Simulation summary

Within ωB97X-D3(BJ), gaseous MoHCl(CO)5 is found to have a net dipole moment of 2.88 D.